First-principles data

crystal & system & theory & remark & minimum activation energy for a single vacancy jump, charge state +2 [eV] \\
\hline
an O vacancy in amorphous In-Ga-Zn oxide (In:Ga:Zn = 3:1:1) & mean over sites & HISS & a learned potential made the glass; not checked against measurements & 0.62 \\